HSE06 run on HfTiTl4Al6 intermetallic (space group #42) finished: density of states within about 0.4 eV of the Fermi level = 0.358 states/eV per atom
PBEsol run on TiPdGe (titanium palladium germanide) (space group #62) finished: density of states within about 0.4 eV of the Fermi level = 0.468 states/eV per atom, shear modulus (Hill average) = 78.00 GPa, Young's modulus (Hill average) = 202.9 GPa, Poisson's ratio (Hill average) = 0.301, longitudinal speed of sound in a polycrystal = 5.753 km/s, transverse speed of sound in a polycrystal = 3.070 km/s
r2SCAN run on Ag3AsO4 (trisilver arsenate) (space group #218), -2% biaxial strain in the (001) plane finished: density of states within about 0.4 eV of the Fermi level = 0.249 states/eV per atom, energy relative to the unstrained cell = 3.606 meV/atom, mean in-plane stress, positive in tension = -1.886 GPa
HSE12 run on Ti6VCrMn8 intermetallic (space group #139) finished: density of states within about 0.4 eV of the Fermi level = 0.595 states/eV per atom
PBEsol run on NiPd7Al8 (space group Cm) finished: density of states within about 0.4 eV of the Fermi level = 0.426 states/eV per atom
HSE12s run on Mg2GdPd intermetallic (space group #139) finished: density of states within about 0.4 eV of the Fermi level = 0.452 states/eV per atom, highest zone-centre vibration of the computed cell = 256.1 cm⁻¹, largest spin moment on one atom = 7.464 μB
optB86b-vdW run on PuRu2Si2 (plutonium ruthenium silicide) (space group #69), +3.6% biaxial strain in the (001) plane, other dimensions held (remark: not the ground state) finished: density of states within about 0.4 eV of the Fermi level = 1.697 states/eV per atom, largest spin moment on one atom = 4.954 μB
SOGGA run on Zr3PdNi3P4 (space group Pm), on the lattice of Zr3PdNi3As4 finished: density of states within about 0.4 eV of the Fermi level = 0.395 states/eV per atom